Within PBEsol, Mg3Cu4Al [P4/mmm, No. 123] (on the lattice of Mg3Rh4Al) is found to have an average DOS within approximately ±0.2 eV of the Fermi level of 0.266 states/eV per atom.
α-GeTe was studied in TPSS, where its calculated smallest direct gap equals 0.681 eV.
Within SCAN, RbCaSb [P4/nmm, No. 129] is found to have a V/N of 41 Å^3/atom.
Cu3Ga [Pm-3m, No. 221] was studied in HSE03, where its calculated VBM–CBM gap equals 0.0 eV.